Computed values

Task: estimate the r2SCAN result for rutile VO2 in P42/mnm.
Answer: density of states within about 0.4 eV of the Fermi level 0.447 states/eV per atom, spin polarisation near the Fermi level 99.21 % and largest spin moment on one atom 0.878 μB

Task: estimate the rev-vdW-DF2 result for a 2D sheet of 2H-tungsten ditelluride in No. 194 (1 ML).
Answer: electron affinity 3.79 eV